| crystal | symmetry | system | method | remark | formation energy [eV] |
|---|---|---|---|---|---|
| monoclinic InGa$_{6}$P$_{4}$As$_{3}$ | Cm, No. 8 | neutral vacant As site (site 3 of 3), 42-atom supercell, referenced to the pure elements | DFT (PBEsol) | doubtful | 3.2 |
| rhombohedral La$_{2}$TeH$_{4}$ | R-3m, No. 166 | neutral vacant La site, 49-atom supercell, referenced to the pure elements | r2SCAN meta-GGA | - | 9.2 |
| cubic FePd$_{7}$ | Fm-3m, No. 225 | neutral Fe-on-Pd antisite defect (next to 12 Pd), 32-atom host supercell, Fe-rich regime | r2SCAN+rVV10 | - | -1.0 |
| Mg2Cd3HgS6 | Cm | neutral S vacancy (next to 3 Cd and 1 Mg), 36-atom cell, from the pure elements | DFT (PBEsol) | - | 2.8 |
| rhombohedral Al$_{7}$As$_{5}$Sb$_{2}$ | R3m, No. 160 | neutral vacant Al site (site 6 of 7), 42-atom supercell, referenced to the pure elements | r2SCAN meta-GGA | - | 2.0 |
| trigonal Zr$_{3}$Mn$_{8}$Ga | P3m1, No. 156 | neutral vacant Zr site (next to 12 Mn and 4 Zr), 36-atom supercell, referenced to the pure elements | PET-OMat-S (machine-learned potential) | - | 3.3 |
| hexagonal W$_{2}$Se$_{3}$Te | P-6m2, No. 187 | neutral vacant W site (site 1 of 3), 36-atom supercell, referenced to the pure elements | SevenNet-0 (machine-learned potential) | doubtful: it includes the strain energy of another functional's geometry | 2.8 |
| tetragonal CrPd$_{5}$Te | P4/mmm, No. 123 | neutral Pd-on-Te antisite defect, 28-atom supercell, referenced to the pure elements | vdW-DF-cx | not the ground state; doubtful: it includes the strain energy of another functional's geometry | 1.6 |